DFT results

[r2SCAN] Hf3Co8Au (P3m1): average volume of hafnium atoms by Bader partitioning = 13.2 Å^3, average volume of cobalt atoms by Bader partitioning = 12.8 Å^3, average volume of gold atoms by Bader partitioning = 19.5 Å^3
[r2SCAN] Co3MnS4 (P-43m): average volume of cobalt atoms by Bader partitioning = 12.8 Å^3, average volume of manganese atoms by Bader partitioning = 10.5 Å^3, average volume of sulfur atoms by Bader partitioning = 26.4 Å^3
[r2SCAN] Eu2In (Pnma): average volume of europium atoms by Bader partitioning = 26.4 Å^3, average volume of indium atoms by Bader partitioning = 48.7 Å^3
[r2SCAN+rVV10] RbAgPaTe3 (Cmcm): average volume of rubidium atoms by Bader partitioning = 28.7 Å^3, average volume of silver atoms by Bader partitioning = 22.7 Å^3, average volume of protactinium atoms by Bader partitioning = 23.1 Å^3, average volume of tellurium atoms by Bader partitioning = 43.7 Å^3
[r2SCAN+rVV10] RuSb4 (C2/c): average volume of ruthenium atoms by Bader partitioning = 19.8 Å^3, average volume of antimony atoms by Bader partitioning = 27.9 Å^3
[r2SCAN] ScFe4In (F-43m): average volume of scandium atoms by Bader partitioning = 10.9 Å^3, average volume of iron atoms by Bader partitioning = 14.6 Å^3, average volume of indium atoms by Bader partitioning = 19.6 Å^3
[r2SCAN] Nb6IrSb (Pm-3): average volume of niobium atoms by Bader partitioning = 15.8 Å^3, average volume of iridium atoms by Bader partitioning = 23.9 Å^3, average volume of antimony atoms by Bader partitioning = 23.0 Å^3
[r2SCAN] Dy3ReO7 (C2221): average volume of dysprosium atoms by Bader partitioning = 13.4 Å^3, average volume of rhenium atoms by Bader partitioning = 10.7 Å^3, average volume of oxygen atoms by Bader partitioning = 13.3 Å^3
[r2SCAN+U] Eu2ScMoO6 (P21/c): average volume of europium atoms by Bader partitioning = 16.0 Å^3, average volume of scandium atoms by Bader partitioning = 8.1 Å^3, average volume of molybdenum atoms by Bader partitioning = 10.3 Å^3, average volume of oxygen atoms by Bader partitioning = 12.9 Å^3
[r2SCAN+rVV10] C14H14Cl2N4Pb (P2/c): average volume of lead atoms by Bader partitioning = 23.6 Å^3, average volume of carbon atoms by Bader partitioning = 10.3 Å^3, average volume of nitrogen atoms by Bader partitioning = 14.7 Å^3, average volume of hydrogen atoms by Bader partitioning = 6.5 Å^3, average volume of chlorine atoms by Bader partitioning = 33.9 Å^3
[r2SCAN] CoPt4 (I4/m): average volume of cobalt atoms by Bader partitioning = 9.9 Å^3, average volume of platinum atoms by Bader partitioning = 15.9 Å^3
[r2SCAN] Ni12ZnB5 (Immm): average volume of nickel atoms by Bader partitioning = 10.0 Å^3, average volume of zinc atoms by Bader partitioning = 10.3 Å^3, average volume of boron atoms by Bader partitioning = 6.8 Å^3
[r2SCAN] La4Ni2In5 (P2/m): average volume of lanthanum atoms by Bader partitioning = 24.0 Å^3, average volume of nickel atoms by Bader partitioning = 20.0 Å^3, average volume of indium atoms by Bader partitioning = 31.0 Å^3
[r2SCAN] Nd4Cu(TeO3)5Cl3 (C2): average volume of neodymium atoms by Bader partitioning = 16.3 Å^3, average volume of copper atoms by Bader partitioning = 14.8 Å^3, average volume of tellurium atoms by Bader partitioning = 18.8 Å^3, average volume of chlorine atoms by Bader partitioning = 29.3 Å^3, average volume of oxygen atoms by Bader partitioning = 14.4 Å^3
[r2SCAN+rVV10] Sr2SiS4 (Pnma): average volume of strontium atoms by Bader partitioning = 19.7 Å^3, average volume of silicon atoms by Bader partitioning = 5.8 Å^3, average volume of sulfur atoms by Bader partitioning = 36.7 Å^3
[r2SCAN+rVV10] Ba6Ga2NF (Fm-3m): average volume of barium atoms by Bader partitioning = 31.1 Å^3, average volume of gallium atoms by Bader partitioning = 53.9 Å^3, average volume of nitrogen atoms by Bader partitioning = 17.4 Å^3, average volume of fluorine atoms by Bader partitioning = 14.4 Å^3